At the vdW-DF-cx level, Rb<sub>2</sub>Pt<sub>3</sub>SnTe<sub>6</sub> [R-3m] shows a total magnetic moment per atom of 0.00 μB/atom. According to hybrid DFT (HSE06), SnGe<sub>12</sub>Si<sub>4</sub> [Fd-3m] has a total magnetic moment per atom of 0.00 μB/atom. At the DFT (r2SCAN) level, RbTl3V2O7 [P-3m1] shows a total magnetic moment per atom of 0.00 μB/atom. At the r2SCANh level, BaTa<sub>2</sub>O<sub>6</sub> [P6<sub>3</sub>/mcm] shows a total magnetic moment per atom of 0.00 μB/atom. At the DFT (r2SCAN) level, TlSi<sub>24</sub>As<sub>8</sub> [P-3m1] shows a total magnetic moment per atom of 0.00 μB/atom. At the DFT (r2SCAN) level, Tb2O3 [C2/m] (remark: 4f moments left out) shows a total magnetic moment per atom of 0.00 μB/atom. At the r2SCAN+rVV10 level, RbNbSe<sub>2</sub> [P6<sub>3</sub>/mmc] shows a total magnetic moment per atom of 0.00 μB/atom. At the r2SCAN+rVV10 level, NaTa<sub>4</sub>Ni<sub>20</sub>Cu<sub>4</sub>Te<sub>4</sub> [P4/mmm] shows a total magnetic moment per atom of 0.00 μB/atom. At the DFT (r2SCAN) level, CaHfN<sub>2</sub> [I4<sub>1</sub>/amd] shows a total magnetic moment per atom of 0.00 μB/atom. At the DFT (r2SCAN) level, Mg<sub>2</sub>Cu [Fddd] shows a total magnetic moment per atom of 0.00 μB/atom. At the DFT (r2SCAN) level, Ca2PbTiSi2O10 [P-1] shows a total magnetic moment per atom of 0.00 μB/atom. According to r2SCAN+rVV10, NaIrSeS [P3m1] has a total magnetic moment per atom of 0.00 μB/atom.